Computed values

crystal & space group & case & method & remark & result \\
\hline
SrMg2YAu4 & #166 & neutral Au-on-Mg antisite defect, 32-atom cell & r2SCAN+SOC & - & near-Fermi-level density of states (DOS, window half-width ≈ 0.4 eV) 0.441 states/eV per atom \\
LaYPS & #160 & Te substitutional on S, 1 in 7 & HISS & - & near-Fermi-level density of states (DOS, window half-width ≈ 0.4 eV) 0.295 states/eV per atom \\
VMo2TaS8 & #25 & Bi substitutional on Mo (site 2 of 2), 1 in 4 & OFR2 & doubtful: the cells may be in different spin or electronic states, so their differences needn't come from the stated change & near-Fermi-level density of states (DOS, window half-width ≈ 0.4 eV) 0.427 states/eV per atom \\
Cu4Al7NiO16 & #10 & far pair & r2SCAN+rVV10 & doubtful & near-Fermi-level density of states (DOS, window half-width ≈ 0.4 eV) 0.295 states/eV per atom; spin polarisation in the vicinity of the Fermi level -93.76 %; M_tot per cell 6 μB; largest atomic spin magnetic moment 0.661 μB \\